DFT results

Crystal & Space group & Case & Method & Remark & Result \\
\hline
Ca2CuP & P21/m & - & DFT-r2SCAN & - & formation energy relative to the convex hull 106 meV per atom; cohesive energy per atom 3.64 eV atom⁻¹; mass per unit volume 3.27 g/cm^3 \\
tetragonal AuGaSe$_2$ & I$\bar{4}$2m & - & DFT-HSE06 & - & theoretical minimum direct energy gap 2.27 eV; theoretical E$_{gap}$ with SO coupling 2.09 eV; theoretical min. direct gap (incl. SOC) 2.25 eV \\
tetragonal BCaFeN & P4/nmm & - & DFT-r2SCAN & - & magnetic polarization J 0.48 T; spin polarization at the Fermi level -64 % \\
CrRh5Al4 & P4/mmm & - & DFT-r2SCAN & - & nearest-neighbour bond length d(Rh–Al) 2.53 Å; nearest-neighbour bond length d(Cr–Rh) 2.69 Å \\
tetragonal MnPt$_2$ & I4$_1$/amd & - & DFT-r2SCAN & - & maximum sphere-projected spin moment 4.06 μ_B; energy of the most stable non-altermagnetic spin configuration with respect to the most stable altermagnetic one -61 meV per magnetic atom \\
rhombohedral Rh$_6$V$_7$ & R$\bar{3}$m & - & DFT-r2SCAN & - & bare plasma frequency ω$_{pl}$ 1.91 eV; rms electron group velocity at E$_F$ 1.60 ×10⁵ m/s; product of resistivity and mean free path 24.2 ×10⁻¹⁶ Ω m²; ħω_p,min 1.89 eV; plasma frequency along the direction where it is highest 1.95 eV; electrical resistivity times electron mean free path (ρ·λ) for transport along the best axis 22.4 ×10⁻¹⁶ Ω m² \\
orthorhombic B$_2$CoIr$_2$Sc & Cmmm & - & DFT-r2SCAN & - & mean imaginary part of the interband dielectric function from 800 to 2500 nm 26 \\
rhombohedral La$_6$O$_{12}$Rh & R$\bar{3}$ & - & DFT-r2SCAN & - & bulk modulus 127 GPa \\
orthorhombic C$_3$H$_2$F$_3$N & P2$_1$2$_1$2$_1$ & - & r2SCAN + spin-orbit coupling & - & valence-band spin splitting 0.00 meV; conduction-band spin splitting Δ$_c$ 0.00 meV \\
monoclinic C$_4$H$_{14}$Cl$_2$N$_2$OV & C2/c & - & r2SCAN+rVV10 & - & effective hole mass along the crystallographic c axis 4.1 m_e; effective hole mass m$_h$ along the reciprocal axis a* 26 m_e \\
hexagonal CrMg$_3$N$_3$ & P6$_3$/mmc & - & DFT-HSE06 & - & theoretical minimum direct energy gap 1.64 eV \\
monoclinic Mn$_2$O$_8$V$_3$ & C2/m & - & DFT-HSE06 & - & theoretical minimum direct energy gap 2.30 eV \\
hexagonal As$_2$CoTi$_3$Zr$_3$ & P$\bar{6}$2m & - & DFT-r2SCAN & - & real part of the dielectric function at 633 nm 0.44; imaginary part of the dielectric function at 633 nm 17 \\
rhombohedral As$_2$Fr$_4$Hg & R$\bar{3}$m & - & r2SCAN+rVV10 & - & formation energy relative to the convex hull 0.0 meV per atom; mass per unit volume 6.11 g/cm^3; formation energy E$_f$ calculated with spin–orbit coupling (SOC) -0.537 eV atom⁻¹ \\
SnSiS3 & P21/c & - & r2SCAN+rVV10 & - & nearest-neighbour bond length d(Si–S) 2.10 Å; nearest-neighbour bond length d(Sn–S) 2.62 Å \\
orthorhombic Gd$_2$O$_6$Te & P2$_1$2$_1$2$_1$ & - & DFT-r2SCAN & - & second-order elastic constant C$_{44}$ 56.6 GPa; second-order elastic constant C$_{55}$ 62.4 GPa; second-order elastic constant C$_{66}$ 71.8 GPa \\
orthorhombic CeNiSn$_3$ & Cmmm & 119Sn Mössbauer spectrum & DFT-r2SCAN & - & average Mössbauer isomer shift (IS) referenced to CaSnO$_3$ or SnO$_2$ 1.88 mm/s \\
TiTa3Mo2 & P4/mmm & - & DFT-r2SCAN & - & N(E$_F$) with SOC 1.02 per eV per atom \\
rhombohedral Mn$_4$S$_8$Y & R$\bar{3}$m & - & DFT-r2SCAN & - & bulk modulus 50 GPa \\
tetragonal MoTa & P4/nmm & - & DFT-r2SCAN & - & perceptual lightness L* 80; color coordinate a* 0.00; b* coordinate in CIELAB colour space 1; chroma in the CIE L*a*b* colour space 1 \\
orthorhombic CeK$_3$P$_2$ & Ibam & - & r2SCAN+rVV10 & - & mean K Bader volume 26.9 Å3; mean Ce Bader volume 24.9 Å3; mean P Bader volume 54.8 Å3 \\
rhombohedral Au$_4$MgScZn$_2$ & R$\bar{3}$m & - & DFT-r2SCAN & - & nearest-neighbour bond length d(Mg–Au) 2.75 Å; nearest-neighbour bond length d(Au–Zn) 2.78 Å; nearest-neighbour bond length d(Sc–Au) 2.82 Å \\
tetragonal Pd$_3$PtSb$_4$Sr$_2$ & P$\bar{4}$m2 & - & DFT-r2SCAN & - & volume-specific absorption cross-section σ$_{abs}$/V of a small sphere in H₂O (400–700 nm) 29 μm²/μm³; volume-specific absorption cross-section σ$_{abs}$/V of a small sphere in H₂O (700–1350 nm) 6.1 μm²/μm³ \\
monoclinic Mo$_3$V$_3$W & P2$_1$/m & - & DFT-r2SCAN & metallic, and in good metals electrons carry most of the heat & B/G 2.81; longitudinal sound velocity 5.99 km s⁻¹; shear sound velocity 2.94 km s⁻¹; mean sound velocity v$_m$ 3.30 km s⁻¹; Debye temperature (Θ$_D$) 402 K; κ$_{ph}$,min 1.1 W m-1 K-1 \\